DFT results

We ran GGA-PBEsol on USn (P6_3/mmc) and found that its crystallographic density Dx is 10.70 g cm⁻³, its mean nearest-neighbour distance is 2.949 Å, its a is 4.772 Å, its unit-cell edge length c is 5.613 Å and its min. NN distance for Sn is 3.092 Å.

We ran HISS on UNi2Si2 (I4/mmm) and found that its calculated band gap is 0.00 eV. Experiment gives UNi2Si2 (I4/mmm) a band gap of 0 eV (ThCr2Si2 type, a metal, no gap).

We ran RPA@r²SCAN on La2HfN2S2 (I4/mmm) (remark: doubtful: it includes the strain energy of another functional's geometry) and found that its E_f is -2.09 eV per atom.

When Y10CdAg (Pmmm) is calculated with HSE, the DOS near EF (about ±0.4 eV) is 1.224 states/eV per atom.

When MgPd5In2 (I4/mmm) is calculated with HSE, the DOS near EF (about ±0.2 eV) is 0.267 states/eV per atom.

We ran TM on Y12AlSn3 (P4/mmm) (+1.12% shear strain between [110] and [001]) and found that its DOS near EF (about ±0.4 eV) is 1.317 states/eV per atom.

We ran BEEF-vdW on LaAu (P63/mmc) and found that its E_f is -0.71 eV per atom.

We ran HSE on Ag5Au2 (I4/mmm) (+2% biaxial strain in the (100) plane) and found that its strain-induced change in total energy is 8.061 meV/atom and its average in-plane normal stress (+ tensile, − compressive) is 3.532 GPa.